At the GGA-PBE level, tetragonal HfO2 (remark: doubtful) shows a lowest Γ-point phonon frequency excluding acoustic modes (imaginary reported as negative) of 41.65 cm⁻¹.

At the GGA-PBE level, a nanosheet of CaH2O2 (in-plane strain: -3%, biaxial) shows a lowest Γ-point phonon frequency excluding acoustic modes (imaginary reported as negative) of 241.8 cm⁻¹.

At the GGA-PBEsol level, alpha-Zr (P63/mmc) (+2.25% shear strain between [0001] and [1-100]) shows a lowest Γ-point phonon frequency excluding acoustic modes (imaginary reported as negative) of 63.79 cm⁻¹.

According to GFN1-xTB (tight binding), wurtzite BP (at 5 gigapascals) has a lowest Γ-point phonon frequency excluding acoustic modes (imaginary reported as negative) of 188.9 cm⁻¹.

At the DFT-LDA level, α-SnO (P4/nmm, #129) (under biaxial strain of +3% in the (001) plane) shows a lowest Γ-point phonon frequency excluding acoustic modes (imaginary reported as negative) of 115.0 cm⁻¹.

According to MACE-MPA-0 (machine-learned potential), In2PbO4 (Ama2, #40) has a lowest Γ-point phonon frequency excluding acoustic modes (imaginary reported as negative) of 15.03 cm⁻¹.

At the SevenNet-0 (machine-learned potential) level, Pb2ZrNbO6 (P4mm) shows a lowest Γ-point phonon frequency excluding acoustic modes (imaginary reported as negative) of -25.49 cm⁻¹.

According to rigid-ion Morse (force field), cubic BaTiO3 (Pm-3m) (-2.4% uniaxial strain along [110], other dimensions held) has a lowest Γ-point phonon frequency excluding acoustic modes (imaginary reported as negative) of 191.8 cm⁻¹.